Computed values

We ran PBEsol ΔSCF on r2SCAN+rVV10 geometries on a surface Ru atom (bonded to 9 Ru, and to N of the adsorbate; 0.1 Å above the adsorbate-free surface's top heavy atom) beside the adsorbed product of the step NH3 → NH2* + H* (NH3 dissociates at a bond to H) on bare (0001)-oriented ruthenium surface (surface concentration Γ = 0.99 nm⁻²) (remark: the product may have lower forms) and found that its Ru 3d5/2 core-level binding energy (CLBE, Fermi-level reference, aligned to one measured peak) is 279.88 eV and its Ru 3d5/2 chemical shift referenced to the substrate's own Ru 3d5/2 line is -0.11 eV.